Computed values

Calculations on Zr3NiIr2Zn2Ga in Amm2 with r²SCAN yield a magnitude of e²qQ/h at the Ir site of 663 MHz and a max. NQR freq. (Ir) of 332 MHz.

With r²SCAN + SOC, we obtain for Mn2AlSi in Pmmm a Mn orbital magnetic moment (spin quantization axis along b) of 0.016 μ_B and a mL(Mn) with spins along the c direction of 0.020 μ_B.

Calculations on Mn2Pd9In in P4/mmm with r²SCAN + SOC yield a MAE/V of 0.089 MJ/m³ and a MAE of 0.051 meV per magnetic atom.

Calculations on TiV3O8 in P1 with r²SCAN+U yield a Ti RMS displacement per axis at 298 K of 0.061 Å, a V RMS displacement per axis at 298 K of 0.061 Å and an O RMS displacement per axis at 298 K of 0.082 Å.

With r²SCAN + SOC, we obtain for Ba2GeAs2 in P2_1/c (remark: The undoped crystal's own electrons and holes change the coefficient by 10 μV/K or more up to 10¹⁸ per cm³ at 600 K and up to 10¹⁹ at 900 K, and the second set's often at heavier doping and lower temperature too. Those values, of which some even have their sign reversed, hang on the gap, and on giving electrons and holes the same relaxation time. r2SCAN usually makes a gap too narrow. HSE06 gives these bands a gap of 0.91 eV) an intrinsic thermopower at room temperature with a scattering rate proportional to the density of states of 336 μV/K.

Calculations on a scandium-for-hafnium substitution in cotunnite HfO2 (at the chemical potential limit most favorable to the defect) with r²SCAN with HSE06 band edges yield an E_f(q = -1, EF = E_VBM) of 2.73 eV.

With r²SCAN, we obtain for the Mössbauer signal from 197Au nuclei in CaAu2Ga in Pnma a QS(Au) of -2.71 mm/s, an EFG Vzz (Au) of -24.6 ×10²¹ V/m² and an asymmetry parameter of the electric field gradient at Au of 0.49.

Calculations on the Mössbauer signal from 197Au nuclei in AuSn2Te in R3m with r²SCAN+rVV10 yield a QS(Au) of -0.79 mm/s, an EFG Vzz (Au) of -7.46 ×10²¹ V/m² and an asymmetry parameter of the electric field gradient at Au of 0.00.

With r²SCAN+rVV10, we obtain for a MgPSe3(0001)/trigonal GeO2(10-10) stack an ideal work of separation (W_sep) of 0.19 J/m2, a shortest nearest-neighbour distance across the interface of 3.14 Å and an interfacial dipole energy of 0.00 eV.

With r²SCAN+rVV10, we obtain for the Mössbauer signal from 193Ir nuclei in IrBr3 in C2/m a QS(Ir) of 0.52 mm/s, an EFG Vzz (Ir) of 3.40 ×10²¹ V/m² and an asymmetry parameter of the electric field gradient at Ir of 0.03.

With r²SCAN, we obtain for Ba6PtCu in R-3 a total spin moment (SOC included) of 0.61 μB per formula unit.

Calculations on FrCaBO3 in P2_13 (at 300 kelvin) with r²SCAN yield a percent 4-phonon contribution to τ⁻¹ of heat-carrying phonons of 7 and a percent of lattice heat conduction due to interband phonon tunneling of 16.

Calculations on S0.74Ga0.26 glass with r²SCAN yield a static dielectric constant of 7.563.

With r²SCAN + SOC, we obtain for La2Fe3CoSi4 in P-4m2 an orbital magnetic moment of cobalt with spins along [1 0.95 0] of 0.069 μ_B and an orbital magnetic moment of cobalt with spins along [−0.95 1 0] of 0.064 μ_B.

With r²SCAN + SOC, we obtain for Ti5Mn4Ru in P4/mmm a MAE/V of -0.11 MJ/m³ and a MAE of -0.024 meV per magnetic atom.

Calculations on the Mössbauer signal from 193Ir nuclei in AgIrTe4 in P2/m with r²SCAN+rVV10 yield a QS(Ir) of 1.23 mm/s, an EFG Vzz (Ir) of 7.94 ×10²¹ V/m² and an asymmetry parameter of the electric field gradient at Ir of 0.13.